Calculated properties

Task: estimate the r2SCAN+rVV10 result for a free-standing ZrO2 slab (parent phase: monoclinic P21/c, orientation: (001), cation layers: 6) (2×1 cell, bare, doped with 1 Nb for Zr and 1 N for O per 54 Å² cell, dopants in the middle layers) (remark: not checked against measurements).
Answer: E_sol(Nb), monoclinic NbON consumed, monoclinic ZrO2 released 0.544 eV per Nb and absolute change in vacuum-level offset upon doping 0.17 eV